MgCu$_3$S$_2$TeSe (Pm)
functional: r²SCAN
electronic DOS in a window of about ±0.2 eV centered on the Fermi energy: 0.716 states/eV per atom

HgMgSeTe (R3m)
functional: HSEsol
theoretical band gap E$_g$: 0.63 eV

cesium lead mercury chloride (Cs$_2$PbHgCl$_6$) (Fm-3m), -3.6% axial strain along [111] at fixed cross-section
functional: MS2
directionally averaged hole effective mass (harmonic mean): 0.458 m0

strontium silver sulfide (SrAg$_2$S$_2$) (I4$_1$/amd), +0.75% strain applied along the [100] axis
functional: r²SCAN
electron band mass: 0.28 m0

Cu-Co compound CuCo$_7$ (P-6m2)
functional: PBEsol
ΔH$_f$: 0.05 eV/atom

nickel boride (Ni$_3$B$_2$) (Immm), -2% strain applied along the [001] axis
functional: MS-PBEl
electronic DOS in a window of about ±0.2 eV centered on the Fermi energy: 0.385 states/eV per atom

tantalum molybdenum rhenium selenide (TaMoReSe$_6$) (Cm)
functional: LDA
directionally averaged hole effective mass (harmonic mean): 1.207 m0

iron silver selenide (Fe$_2$AgSe$_2$) (I4/mmm), fixed Fe$_2$TlSe$_2$ cell
functional: revTPSS
electronic DOS in a window of about ±0.2 eV centered on the Fermi energy: 0.438 states/eV per atom
spin polarization P close to the Fermi level: 27.93 %
largest atomic spin magnetic moment: 2.779 μB

Sr2PdAg (P4/mmm)
functional: PET-MAD-S 1.6 (machine-learned potential)
volume per atom: 27.2 Å3/atom

barium titanium selenide (BaTiSe$_3$) (Pm-3m)
functional: MACE-MPA-0 (machine-learned potential)
isotropic shear modulus μ (Hill approximation): 21.14 GPa
Hill-averaged Young's modulus: 55.69 GPa
C11: 78.64 GPa
C12: 36.93 GPa
C44: 21.32 GPa
Poisson's ratio ν$_H$ in the Hill approximation: 0.317

V2Pb (I4/mmm)
functional: r²SCAN
theoretical band gap E$_g$: 0.00 eV

CuAgGeS$_3$ (Cm), under biaxial strain of -1.5% in the (001) plane
functional: PBEsol
maximum first-shell Ag–neighbour separation r$_{max}$: 2.499 Å
ε$_{zz}$ (z normal to the (001) plane): 1.780 %